Calculated properties

## substitutional Mo on the Cu sublattice at the Σ5 (310)/[001] STGB in θ-CuAl₂, substituting for Cu 2.0 Å from the boundary plane, one solute atom per 0.91 nm²
DFT (r2SCAN) results
remark: not checked against measurements; a lower, rearranged form isn't counted; may depend strongly on the coverage
segregation energy relative to a substitutional site in bulk CuAl₂ (negative = favorable segregation): -0.14 eV